DFT results

BiClHg$_2$ in R3m, #160 / DFT (LDA) (remark: doubtful: it relaxed to a cell whose proportions differ from the given one's by over 8%) / formation enthalpy -0.12 eV per atom